Formula; System; Method; Remark; Transition-state energy relative to the separated reactants [eV]; E_TS − E_IS, with the adsorbed state as initial state (IS) [eV]; Energy change of reaction from isolated reactants to adsorbed products [eV]; Reaction energy from the separated reactants to the separated products [eV]
amorphous HfO2 with 6.7 F per nm²; "reaction [C6H7N]* + HfCl4 → [C6H7N]·HfCl4 at a full inhibitor layer of aniline (bound by aniline → aniline*; 3.3 per nm²), less one molecule per cell,, 1.19 nm² cell"; HSE06-D3(BJ)//r2SCAN+rVV10; "not checked against measurements; one patch of a glass that a learned potential made; the slab has a lower form"; -0.36; 1.29; -0.86; 0.67